Crystal; System; Theory; Remark; Desorption energy [eV]
H-saturated 4H-SiC(000-1); reaction H* → H(g) (desorption of a radical) at a surface C atom, 0.98 nm² supercell; r²SCAN+rVV10; not checked against measurements; 4.40